DFT results

Calculations on PtAl4 (space group I4/mmm, no. 139) with DFT-LDA (remark: without LO-TO splitting) yield a highest optical phonon frequency at Γ of 335 cm-1.